First-principles data

r²SCAN run on Hf4MoIr3 (I4/mmm) finished: interband contribution to ε2 at 3 eV = 18, interband contribution to ε2 at 5 eV = 12
r2SCAN+rVV10 run on Ba2PtAs3 (Fmmm) finished: interband contribution to ε2 at 0.5 eV = 33, interband contribution to ε2 at 0.75 eV = 12, interband contribution to ε2 at 1 eV = 8.9, interband contribution to ε2 at 1.25 eV = 10, interband contribution to ε2 at 1.5 eV = 9.5, interband contribution to ε2 at 2 eV = 14
r²SCAN run on Sr2Ni5Si4 (C2/m) finished: interband contribution to ε2 at 3 eV = 6.7, interband contribution to ε2 at 5 eV = 6.3
r²SCAN run on Sc5IrAg4 (P4/mmm) finished: interband contribution to ε2 at 0.5 eV = 46, interband contribution to ε2 at 0.75 eV = 17, interband contribution to ε2 at 1 eV = 10, interband contribution to ε2 at 1.25 eV = 8.1, interband contribution to ε2 at 1.5 eV = 7.7, interband contribution to ε2 at 2 eV = 6.5
r²SCAN run on Y5MgAu4 (P4/mmm) finished: interband contribution to ε2 at 0.5 eV = 63, interband contribution to ε2 at 0.75 eV = 45, interband contribution to ε2 at 1 eV = 29, interband contribution to ε2 at 1.25 eV = 15, interband contribution to ε2 at 1.5 eV = 11, interband contribution to ε2 at 2 eV = 8.6
r²SCAN run on Y2MgAg (Fm-3m) finished: interband contribution to ε2 at 3 eV = 10, interband contribution to ε2 at 5 eV = 5.0
r²SCAN run on Ti3Mn2Rh (P4/mmm) finished: interband contribution to ε2 at 3 eV = 26, interband contribution to ε2 at 5 eV = 12
r²SCAN run on Cu4Ag3 (C2/m) finished: interband contribution to ε2 at 3 eV = 5.5, interband contribution to ε2 at 5 eV = 4.3